{"formula": "vacuum-separated ZrO₂ (001) slab containing 8 cation planes and constructed from the tetragonal structure (space group P42/nmc)", "case": "indexed on a 3.6 × 3.6 × 5.2 Å cell, in-plane lattice relaxed, with areas as cut, bare", "xc": "HSE06 on r²SCAN+rVV10 geometries", "remark": "not checked against measurements; the film left that phase as it relaxed, and what it became depends on the search; the k-mesh can miss a band edge", "ionisation energy (mean of both faces) [eV]": 9.02, "electron affinity (mean of both faces) [eV]": 3.51, "calculated band gap (counting any surface states) [eV]": 5.51}
{"formula": "a free-standing (111) film of 5 cation layers cut from polar orthorhombic (Pca21) HfO2", "case": "polar axis c, with 1 H2O taken up on each face and 1 × (H⁺ taken off on the positive face and H⁺ added on the negative face) per 45 Å² cell", "xc": "r²SCAN+rVV10", "remark": "the same calculation in HSE06 missed its lab check; sensitive to the arrangement of H; the k-mesh can miss a band edge", "ionisation energy (from the bulk band edge, polarization's positive face) [eV]": 7.02, "ionisation energy (from the bulk band edge, polarization's negative face) [eV]": 6.38}
{"formula": "free-standing Hf₀.₅Zr₀.₅O₂ slab (parent phase: polar orthorhombic Pca21, orientation: (001), cation layers: 6)", "case": "polar axis c, Hf and Zr in alternate planes, with 3 H2O taken up on each face and 1 × (H⁺ taken off on the positive face and H⁺ added on the negative face) per 26 Å² cell", "xc": "r²SCAN+rVV10", "remark": "the same calculation in HSE06 missed its lab check; some molecules are loosely bound and turn easily; sensitive to the arrangement of H; the k-mesh can miss a band edge", "ionisation energy (from the bulk band edge, polarization's positive face) [eV]": 6.35, "ionisation energy (from the bulk band edge, polarization's negative face) [eV]": 5.40}
{"formula": "free-standing (101)-oriented anatase TiO₂ film (I41/amd, 2 cation layers thick)", "case": "bare", "xc": "one-shot HSE06 on r²SCAN+rVV10 orbitals and geometries", "remark": "not checked against measurements; the k-mesh can miss a band edge", "ionisation energy (mean of both faces) [eV]": 8.71}